First-principles data

rVV10 run on C6H7N3O3 (P21/c) (remark: doubtful) finished: directional harmonic mean hole mass ⟨1/mh*⟩⁻¹ = 5.078 m₀
optB88-vdW run on SnReSSe3 (Pm) finished: magnetization M = 0.2 μB per atom
r2SCAN+D3(BJ) run on TaMo3Se6Te2 (Cm), +2% [100] uniaxial strain finished: maximum first-shell bond length around molybdenum = 2.730 angstrom, ⟨ε⊥⟩ = -0.201 %
r2SCAN run on In4AlN2As3 (Cm) finished: average nearest-neighbor distance at the 4-coordinate N site = 2.249 angstrom
mTASK run on NaAlSe2 (sodium aluminum selenide) (P-3m1) finished: average electron effective mass = 0.43 m₀
r2SCAN run on CaHOBr (P63mc) finished: directional harmonic mean hole mass ⟨1/mh*⟩⁻¹ = 1.068 m₀, G_VRH = 21.06 GPa, aggregate Young's modulus Y (VRH) = 54.43 GPa, elastic constant C11 = 81.97 GPa, elastic constant C12 = 34.75 GPa
PET-OMat-S (machine-learned potential) run on intermetallic ScRuCuSn (F-43m), constrained to the ScCoCuSn lattice finished: bulk modulus K = 170 GPa
PET-OMat-S (machine-learned potential) run on ZrTi3V8N4 (zirconium titanium vanadium nitride) (I4mm) finished: ΔEf = -0.9 eV atom⁻¹
rVV10 run on COS (R3m), at 1.5 GPa finished: average electron effective mass = 1.34 m₀
r2SCAN run on intermetallic WIr2Co (Cmcm) finished: mean density of states in a window of roughly ±0.2 eV centred on EF = 0.809 states/eV per atom
HSE06 run on GeSiCSn (I212121), -1% [010] uniaxial strain finished: average electron effective mass = 0.30 m₀
HSE06+D3(BJ) run on Zr4GeSSe9 (Cm) finished: computed band gap Eg = 0.6 eV